- Ba3Nb2O9V (P-3m1, #164): r2SCAN+U and HSE06 high-frequency relative permittivity 6.15, ionic dielectric constant 20.7, RI 2.48, birefringence Δn 0.003, below-bandgap Fresnel reflectance 0.181, electronic contribution to the polarizability 30.9 Å³ per formula unit